DFT results

1. Ga2Te5 (space group Cmc21), sheet, 1 layer: r²SCAN+D3(BJ) electron effective mass 0.23 m_0
2. monoclinic Sn$_{4}$GeSSe$_{9}$ (space group Cm): optPBE-vdW (remark: doubtful) electron effective mass 0.39 m_0
3. orthorhombic CaSrSeS$_{3}$ (space group Aem2): mBEEF electron effective mass 0.51 m_0
4. AgIn2PSe2 (space group I-4m2): MS1 (remark: doubtful: the gap is so narrow that the bands may be inverted) electron effective mass 0.04 m_0
5. monoclinic CaPS$_{3}$ (space group C2/m): DFT (LDA) electron effective mass 0.70 m_0
6. orthorhombic SiCN$_{2}$ (space group Pmn2$_{1}$): DFT-r2SCAN electron effective mass 0.59 m_0
7. VH4O2I2 (space group C2/m): DFT-r2SCAN (remark: doubtful) electron effective mass 1.27 m_0
8. Li2BaSiTe4 (space group I-42m): HSEsol electron effective mass 0.32 m_0
9. monoclinic Ba2ThAg2Se5 (space group C2/m): HISS electron effective mass 0.48 m_0
10. Y6S3Te2Se4 (space group P1): r²SCAN+D3(BJ) (remark: doubtful) electron effective mass 0.71 m_0
11. monoclinic AgScBaSe$_{3}$ (space group P2$_{1}$/m): DFT-r2SCAN electron effective mass 0.55 m_0
12. SrLaAgSe3 (space group P21/m): DFT-PBEsol electron effective mass 0.33 m_0
13. AlSiO3 (space group P-31m): TASK electron effective mass 1.28 m_0
14. rhombohedral Sr$_{2}$NaKBr$_{6}$ (space group R3): DFT-PBEsol electron effective mass 0.35 m_0
15. orthorhombic Al$_{2}$CaSe$_{2}$Te$_{2}$ (space group Cccm): mBEEF electron effective mass 0.48 m_0
16. tetragonal Y$_{2}$O$_{2}$BrI (space group P4mm): r²SCAN+D3(BJ) electron effective mass 1.75 m_0